At the r2SCAN+rVV10 level, (Al, H)-codoped HfO$_2$ in the antipolar Pbca structure (6.25% cation and 3.12% anion substitution, respectively) (fully relaxed Hf$_{30}$Al$_2$O$_{62}$H$_2$ supercell, one special quasi-random structure) shows an effective CN of Al of 5.8, an average bond length of Al of 1.968 Å, an effective CN of Hf of 6.8, an average bond length of Hf of 2.126 Å, an effective CN of H of 3.0 and an average bond length of H of 2.082 Å.
According to r2SCAN+rVV10, AlN, layered hexagonal, buckling suppressed by constraint, cation-site dopants Li (8.33%) and Si (16.7%) (fully relaxed Al$_{36}$Si$_8$Li$_4$N$_{48}$ supercell, one special quasi-random structure) has an effective CN of Al of 4.6, an average bond length of Al of 1.935 Å, an effective CN of Si of 4.4, an average bond length of Si of 1.826 Å, an effective CN of Li of 4.8 and an average bond length of Li of 2.028 Å.